Simulation summary

formula & system & method & remark & shortest Ir–Br bond length (central atom to ligand) [Å] & center-to-ligand d$_{max}$(Ir–Br) [Å] & smallest angle between two Ir–Br bonds at the same Ir atom [deg] & largest Br–Ir–Br bond angle [deg] \\
\hline
gaseous IrBr3⁺ & quartet, cation of: iridium tribromide & ωB97X-D3(BJ) & a ground state's spin is unsure & 2.240 & 2.275 & 107 & 146 \\